Simulation summary

We ran r2SCAN meta-GGA on Cd2SeTe [P-4m2, #115] and found that its computed band gap is 0.92 eV.